r2SCAN meta-GGA gives the thallium magnesium gallium oxide TlMgGa4O8 [F-43m, #216] a r.m.s. velocity on the Fermi surface of 3.94 10⁵ m/s, an intraband plasma frequency for a-axis polarisation of 2.20 eV, a Drude plasma frequency for E ∥ b of 2.20 eV and an ωp,c of 2.20 eV. r2SCAN meta-GGA predicts that TaNbN2 [Pm] has a r.m.s. velocity on the Fermi surface of 6.99 10⁵ m/s, an intraband plasma frequency for a-axis polarisation of 3.22 eV, a Drude plasma frequency for E ∥ b of 3.17 eV and an ωp,c of 3.10 eV. r2SCAN meta-GGA predicts that the Mg-Au-Zn compound MgAu4Zn3 [R3, #146] has a r.m.s. velocity on the Fermi surface of 9.81 10⁵ m/s. r2SCAN meta-GGA predicts that In3SbTe2 [Immm, #71] has a r.m.s. velocity on the Fermi surface of 11.36 10⁵ m/s, an intraband plasma frequency for a-axis polarisation of 5.50 eV, a Drude plasma frequency for E ∥ b of 6.17 eV and an ωp,c of 5.26 eV. r2SCAN meta-GGA predicts that the tantalum sulfide TaS2 [P63/mmc, #194] has a r.m.s. velocity on the Fermi surface of 2.49 10⁵ m/s, an intraband plasma frequency for a-axis polarisation of 2.50 eV, a Drude plasma frequency for E ∥ b of 2.50 eV and an ωp,c of 0.95 eV. r2SCAN meta-GGA gives YPt [Cmcm] a r.m.s. velocity on the Fermi surface of 5.60 10⁵ m/s, an intraband plasma frequency for a-axis polarisation of 5.00 eV, a Drude plasma frequency for E ∥ b of 3.84 eV and an ωp,c of 5.95 eV. r2SCAN meta-GGA gives NiAs-type IrSn a r.m.s. velocity on the Fermi surface of 9.18 10⁵ m/s, an intraband plasma frequency for a-axis polarisation of 6.91 eV, a Drude plasma frequency for E ∥ b of 6.91 eV and an ωp,c of 5.32 eV. r2SCAN meta-GGA predicts that V2ZnC [P63/mmc] has a r.m.s. velocity on the Fermi surface of 2.31 10⁵ m/s. r2SCAN meta-GGA gives SbTe4 [R-3m, #166] a r.m.s. velocity on the Fermi surface of 11.47 10⁵ m/s, an intraband plasma frequency for a-axis polarisation of 7.82 eV, a Drude plasma frequency for E ∥ b of 7.82 eV and an ωp,c of 6.73 eV. r2SCAN meta-GGA gives the copper telluride Cu5Te4 [P4mm, #99] a r.m.s. velocity on the Fermi surface of 5.11 10⁵ m/s, an intraband plasma frequency for a-axis polarisation of 4.18 eV, a Drude plasma frequency for E ∥ b of 4.18 eV and an ωp,c of 3.16 eV. r2SCAN meta-GGA gives DyNiAl4 [Cmcm] a r.m.s. velocity on the Fermi surface of 6.12 10⁵ m/s and an intermediate-to-minimum plasma frequency ratio of 1.6. r2SCAN meta-GGA predicts that the Ta-Mo compound TaMo [Cmmm, #65] has a r.m.s. velocity on the Fermi surface of 7.24 10⁵ m/s, an intraband plasma frequency for a-axis polarisation of 7.23 eV, a Drude plasma frequency for E ∥ b of 5.85 eV and an ωp,c of 6.73 eV. r2SCAN meta-GGA predicts that the barium actinium hydride BaAcH4 [P4/mmm, #123] has a r.m.s. velocity on the Fermi surface of 5.20 10⁵ m/s, an intraband plasma frequency for a-axis polarisation of 3.37 eV, a Drude plasma frequency for E ∥ b of 3.37 eV and an ωp,c of 3.31 eV. r2SCAN meta-GGA gives Li5Be12Al12 [I-43m] a r.m.s. velocity on the Fermi surface of 6.99 10⁵ m/s, an intraband plasma frequency for a-axis polarisation of 3.75 eV, a Drude plasma frequency for E ∥ b of 3.75 eV and an ωp,c of 3.75 eV. r2SCAN meta-GGA predicts that the zirconium gallium nitride Zr2GaN [P63/mmc, #194] has a r.m.s. velocity on the Fermi surface of 5.36 10⁵ m/s, an intraband plasma frequency for a-axis polarisation of 4.16 eV, a Drude plasma frequency for E ∥ b of 4.16 eV and an ωp,c of 3.42 eV. r2SCAN meta-GGA predicts that CaF2-type NiSi2 has a r.m.s. velocity on the Fermi surface of 7.34 10⁵ m/s, an intraband plasma frequency for a-axis polarisation of 5.46 eV, a Drude plasma frequency for E ∥ b of 5.46 eV and an ωp,c of 5.46 eV. r2SCAN meta-GGA gives the Mo-Cu-Ga compound MoCu3Ga3 [R-3m, #166] a r.m.s. velocity on the Fermi surface of 2.76 10⁵ m/s, an intraband plasma frequency for a-axis polarisation of 2.05 eV, a Drude plasma frequency for E ∥ b of 2.05 eV and an ωp,c of 2.88 eV. r2SCAN meta-GGA gives the Au-Be compound AuBe2 [Fd-3m, #227] a r.m.s. velocity on the Fermi surface of 11.58 10⁵ m/s, an intraband plasma frequency for a-axis polarisation of 6.24 eV, a Drude plasma frequency for E ∥ b of 6.24 eV and an ωp,c of 6.24 eV. r2SCAN meta-GGA gives the rubidium potassium bismuth oxide Rb3KBi4O12 [P4/mmm, #123] a r.m.s. velocity on the Fermi surface of 2.65 10⁵ m/s, an intraband plasma frequency for a-axis polarisation of 2.50 eV, a Drude plasma frequency for E ∥ b of 2.50 eV and an ωp,c of 2.47 eV. r2SCAN meta-GGA gives tetragonal GeP a r.m.s. velocity on the Fermi surface of 15.11 10⁵ m/s, an intraband plasma frequency for a-axis polarisation of 9.81 eV, a Drude plasma frequency for E ∥ b of 9.81 eV and an ωp,c of 3.12 eV. r2SCAN meta-GGA predicts that the tantalum niobium boride TaNb2B2 [P4/mbm, #127] has a r.m.s. velocity on the Fermi surface of 6.27 10⁵ m/s, an intraband plasma frequency for a-axis polarisation of 4.12 eV, a Drude plasma frequency for E ∥ b of 4.12 eV and an ωp,c of 5.47 eV. r2SCAN meta-GGA predicts that Ta5Ge3 [I4/mcm] has a r.m.s. velocity on the Fermi surface of 5.15 10⁵ m/s, an intraband plasma frequency for a-axis polarisation of 4.03 eV, a Drude plasma frequency for E ∥ b of 4.03 eV and an ωp,c of 3.75 eV. r2SCAN meta-GGA gives antifluorite Rh2P a r.m.s. velocity on the Fermi surface of 9.14 10⁵ m/s, an intraband plasma frequency for a-axis polarisation of 6.88 eV, a Drude plasma frequency for E ∥ b of 6.88 eV and an ωp,c of 6.88 eV. r2SCAN meta-GGA gives Ir4Si3As [Cmc21, #36] a r.m.s. velocity on the Fermi surface of 5.81 10⁵ m/s, an intraband plasma frequency for a-axis polarisation of 5.21 eV, a Drude plasma frequency for E ∥ b of 1.90 eV and an ωp,c of 1.64 eV. r2SCAN meta-GGA gives the indium antimonide In4Sb3 [R-3m, #166] a r.m.s. velocity on the Fermi surface of 8.23 10⁵ m/s, an intraband plasma frequency for a-axis polarisation of 5.57 eV, a Drude plasma frequency for E ∥ b of 5.57 eV and an ωp,c of 5.47 eV. r2SCAN meta-GGA gives the barium bismuth oxide Ba8Bi10O27 [R-3, #148] a r.m.s. velocity on the Fermi surface of 3.48 10⁵ m/s, an intraband plasma frequency for a-axis polarisation of 1.10 eV, a Drude plasma frequency for E ∥ b of 1.10 eV and an ωp,c of 1.05 eV. r2SCAN meta-GGA gives Hf2AlN MAX phase a r.m.s. velocity on the Fermi surface of 5.85 10⁵ m/s, an intraband plasma frequency for a-axis polarisation of 4.70 eV, a Drude plasma frequency for E ∥ b of 4.70 eV, an ωp,c of 3.50 eV and a plasma frequency anisotropy ωp,max/ωp,min of 1.34. r2SCAN meta-GGA predicts that NbS2 [R-3m] has a r.m.s. velocity on the Fermi surface of 4.79 10⁵ m/s, an intraband plasma frequency for a-axis polarisation of 5.20 eV, a Drude plasma frequency for E ∥ b of 5.20 eV, an ωp,c of 1.59 eV and a r2SCAN mean in-plane plasma frequency ωp,∥ of 5.20 eV. r2SCAN meta-GGA gives the Cu-Cd-Sn compound Cu4CdSn [P-6m2, #187] a r.m.s. velocity on the Fermi surface of 12.39 10⁵ m/s, an intraband plasma frequency for a-axis polarisation of 7.18 eV, a Drude plasma frequency for E ∥ b of 7.18 eV and an ωp,c of 5.26 eV. r2SCAN meta-GGA gives the tantalum germanide Ta2Ge [Pnma, #62] a r.m.s. velocity on the Fermi surface of 4.62 10⁵ m/s. r2SCAN meta-GGA predicts that the nickel silicide Ni5Si3 [C2/c, #15] has a r.m.s. velocity on the Fermi surface of 3.36 10⁵ m/s, an intraband plasma frequency for a-axis polarisation of 3.63 eV, a Drude plasma frequency for E ∥ b of 3.60 eV and an ωp,c of 3.54 eV. r2SCAN meta-GGA predicts that Cu3Be [P4/mmm] has a r.m.s. velocity on the Fermi surface of 10.25 10⁵ m/s, an intraband plasma frequency for a-axis polarisation of 8.45 eV, a Drude plasma frequency for E ∥ b of 8.45 eV and an ωp,c of 8.48 eV.